According to DFT (r2SCAN), CaNiGe in P4/nmm has a bulk resistivity times mean free path along the axis where the product is largest of 29.5 ×10⁻¹⁶ Ω m².

According to DFT (r2SCAN), MgIrGa5 in P4/mmm has a bulk resistivity times mean free path along the axis where the product is largest of 19.5 ×10⁻¹⁶ Ω m².

According to DFT (r2SCAN), monoclinic La3RuSn in Pm has a bulk resistivity times mean free path along the axis where the product is largest of 52.7 ×10⁻¹⁶ Ω m² and a transport spin polarisation of 5 %.

According to DFT (r2SCAN), ScCoCuSi2 in I-4m2 has a bulk resistivity times mean free path along the axis where the product is largest of 19.2 ×10⁻¹⁶ Ω m² and a transport spin polarisation of 57 %.

At the DFT (r2SCAN) level, orthorhombic Gd4Zn5Ge6 in Cmc21 shows a bulk resistivity times mean free path along the axis where the product is largest of 278 ×10⁻¹⁶ Ω m² and a transport spin polarisation of 3 %.

According to DFT (r2SCAN), tetragonal Mg4Ni3Cu in P4/mmm has a bulk resistivity times mean free path along the axis where the product is largest of 12.8 ×10⁻¹⁶ Ω m² and a transport spin polarisation of 48 %.

At the DFT (r2SCAN) level, tetragonal Ca2Cu4Zn3Al in P-4m2 shows a bulk resistivity times mean free path along the axis where the product is largest of 16.0 ×10⁻¹⁶ Ω m².

At the DFT (r2SCAN) level, monoclinic Hf2FeSb in P21/m shows a bulk resistivity times mean free path along the axis where the product is largest of 51.4 ×10⁻¹⁶ Ω m².